Calculated properties

## Sc2BiY5O12 in No. 1
r²SCAN results
photon energy at which the absorption coefficient reaches 10 μm⁻¹: 4.295 eV
589 nm reflectivity: 12.83 %
index of refraction at 589 nm: 2.116
extinction coefficient k at 589 nm: 0.000
index of refraction at 193 nm: 2.614
extinction coefficient k at 193 nm: 1.101